DFT results

At the r²SCAN level, MnPd₁₂Pt₃ in P4/mmm, #123 shows a plasma frequency of 4.68 eV, an rms Fermi velocity ⟨v_F²⟩^(1/2) of 3.08 ×10⁵ m/s, a resistivity–mean free path product (ρλ) of 9.43 ×10⁻¹⁶ Ω m², a min. plasma freq. of 3.86 eV, a ħω_p (max) of 5.04 eV and a ρλ product along the best axis of 8.03 ×10⁻¹⁶ Ω m².